Simulation summary

[LAK on r2SCAN geometries] amorphous In-Ga oxide (In:Ga = 1:2), O atom (bonded to 1 In and 2 Ga; 3.53 Å from the defect) at an O vacancy holding one H (charge +1; as H on metal; the missing O was bonded to 1 In and 2 Ga; nearest metals Ga at 1.8 Å, Ga at 1.9 Å, In at 2.1 Å, Ga at 3.0 Å and Ga at 3.3 Å) (remark: such values missed their lab check; a learned potential made the glass): C_Q(¹⁷O) = 4.93 MHz
[r2SCAN with semicore states] amorphous indium gallium oxide with an atomic In:Ga ratio of 1:5, O atom (bonded to 2 In and 1 Ga at 1.88 to 2.15 Å), quenched structure 3, no defects (remark: such values missed their lab check; a learned potential made the glass): C_Q(¹⁷O) = 5.48 MHz
[r2SCAN with semicore states] amorphous InGaZnO4 (cooled at 3 K/ps), O atom (bonded to 3 In and 1 Zn at 2.06 to 2.55 Å), defect-free, quenched sample 6 (remark: such values missed their lab check; a learned potential made the glass): C_Q(¹⁷O) = 1.75 MHz
[LAK on r2SCAN geometries] amorphous gallium zinc oxide with an atomic Ga:Zn ratio of 2:1, O atom (bonded to 1 Ga and 3 Zn at 1.93 to 2.09 Å), quenched structure 8, no defects (remark: such values missed their lab check; a learned potential made the glass): C_Q(¹⁷O) = -1.28 MHz
[r²SCAN] amorphous InGaZnO_x (In/Ga/Zn molar ratio 1/4/1), O atom (bonded to 1 Ga and 2 Zn; 3.99 Å from the defect) at interstitial H (charge +1; as a hydroxyl; nearest metals Ga at 2.3 Å, In at 2.8 Å, Ga at 3.0 Å, Zn at 3.1 Å and Ga at 3.2 Å) (remark: such values missed their lab check; a learned potential made the glass; includes a lasting rearrangement of the glass): C_Q(¹⁷O) = 4.24 MHz, EFG asymmetry parameter η = 0.71
[r²SCAN] amorphous indium gallium oxide with an atomic In:Ga ratio of 2:1, O atom (bonded to 4 In; 3.48 Å from the defect) at interstitial H (charge -1; as H on metal; nearest metals In at 1.8 Å, In at 1.9 Å, In at 2.9 Å, In at 3.0 Å and Ga at 3.7 Å) (remark: such values missed their lab check; a learned potential made the glass; usually not the lowest form at this charge): C_Q(¹⁷O) = 1.61 MHz, EFG asymmetry parameter η = 0.60